Calculated properties

Formula, Case, Functional, Remark, Result
Ge(100)-(2×1):H with H–Ge–Ge–H dimers, "F atom (bonded to Ge of the surface; F-surface Ge 1.80 Å) of reacted XeF2 (split into Xe (with no bond to the surface) and 2 × F (on Ge)), adsorbed at a surface density of 0.78 × 10¹⁴ per cm²", r²SCAN ΔSCF on r²SCAN+rVV10 geometries, not checked against measurements; other products may be lower, "F 1s XPS chemical shift referenced to the F atom bonded to Xe in the free XeF2 molecule -2.75 eV; F 1s CLS in the initial-state approximation, relative to F bonded to Xe in isolated XeF2 molecules -0.86 eV; screening contribution to the F 1s binding energy shift with respect to F bound to Xe in gaseous XeF2 -1.89 eV"
amorphous HfO2 with 6.7 OH per nm², "F atom (bonded to Ta, and to Hf of the surface; F-Ta 2.11 Å, F-surface Hf 2.18 Å) of intact adsorbed TaF5, coverage 0.84 per nm²", HSE06 ΔSCF on r²SCAN+rVV10 geometries, "not checked against measurements; one small patch, and a learned potential made the glass", "core-level F 1s binding-energy shift relative to F bonded to Ta in gaseous TaF5, a mean over 5 such atoms -3.38 eV"
clean (-111) face of ZrO2 in the monoclinic phase, "F atom (bonded to 2 Zr of the surface) of reacted ClF3 (split into ClF (on O and Zr) and 2 × F (on Zr)), adsorbed at a surface density of 0.75 × 10¹⁴ per cm²", PBEsol ΔSCF on r²SCAN+rVV10 geometries, not checked against measurements; other products may be lower, "core-level F 1s binding-energy shift relative to F bonded to Cl in gaseous ClF3, a mean over 3 such atoms -3.54 eV"